* a-HfO₂ with a surface OH coverage of 6.7 per nm², reaction MoCl5 → MoCl4* + Cl* at a full inhibitor layer of acetylacetone (enol) (bound by Hacac + OH* → C5H7O2* + H2O; 3.3 per nm²), 1.19 nm² surface unit cell, gas-phase pressure of 10 Pa: transition-state theory on r²SCAN+rVV10 (remark: not checked against measurements; an electron may have moved between the precursor and the surface; from a constrained structure, not a true saddle; in the adsorbed product the ligand only bridges to the surface; one patch of a glass that a learned potential made; the adsorbed precursor is ionized, so this holds only at about one per cell; the product can fall back, so it assumes a further step that takes 1 s; the top may be a constrained point on the way into the layer; the top of the way in, as none of the reaction's own was located; with estimated vibrations) log10 of net reaction events per site per second at 250 °C, disregarding competing reactions -17.2, log10 of net reaction events per site per second at 400 °C, disregarding competing reactions -16.5, log10 of net reaction events per site per second at 550 °C, disregarding competing reactions -16.0
* TiN(100) (clean surface), reaction Ru(EtCp)2 → C14H17Ru* + H* (by C-H scission, on the surface's metal atoms; Ru(EtCp)2 = bis(ethylcyclopentadienyl)ruthenium) at a full inhibitor layer of 1-octanethiol (bound by OctSH → C8H17S* + ½ H2; 5.6 per nm²), 1.78 nm² surface unit cell, gas-phase pressure of 10 Pa: transition-state theory on rev-vdW-DF2//r²SCAN+rVV10 (remark: not checked against measurements; from a constrained structure, not a true saddle; its electronic state is in doubt; the final products' energy is unknown; with estimated vibrations) log10 of net reaction events per site per second at 150 °C, disregarding competing reactions -81.5, log10 of net reaction events per site per second at 250 °C, disregarding competing reactions -66.1, log10 of net reaction events per site per second at 350 °C, disregarding competing reactions -55.6
* amorphous SiO2 with 4.1 OH per nm², reaction O-H* + Ru(tmm)(CO)3 → O-Ru(CO)3(tmm·H)* (Ru(tmm)(CO)3 = tricarbonyl(trimethylenemethane)ruthenium) at a full inhibitor layer of phenylphosphonic acid (bound by PhPO3H2 + OH* → PC6H6O3* + H2O; 3.4 per nm²), 1.45 nm² cell, gas at 10 Pa: transition-state theory on rev-vdW-DF2//r²SCAN+rVV10 (remark: not checked against measurements; a surface atom is drawn up, over an unknown barrier; from a constrained structure, not a true saddle; one patch of a glass that a learned potential made; the final products' energy is unknown; the slab has a lower form; with estimated vibrations) log10 of net reaction events per site per second at 150 °C, disregarding competing reactions -56.7, log10 of net reaction events per site per second at 250 °C, disregarding competing reactions -46.2, log10 of net reaction events per site per second at 350 °C, disregarding competing reactions -39.1